Computed values

* Al23B50 [P-1]: DFT (r2SCAN) cell volume per atom 9 Å3/atom
* CrCmOS2 [C2/m]: DFT (r2SCAN) ΔE_f -2.2 eV atom⁻¹
* Cs2KTlF6 [C2/m]: r2SCAN shifted to the HSE06 gap direct absorption onset at α = 1 μm⁻¹ 6.38 eV, calculated energy difference ΔE (absorption onset minus band gap) 0.53 eV, direct absorption onset at α = 10 μm⁻¹ 6.80 eV, α at 589 nm (direct transitions only) 0.00 per μm, ideal PCE at 0.5 μm absorber thickness (direct transitions only) 0.0 %
* EuAcPd4 [F-43m]: DFT (r2SCAN) m(Eu) 6.87 Bohr magnetons, m(Ac) 0.06 Bohr magnetons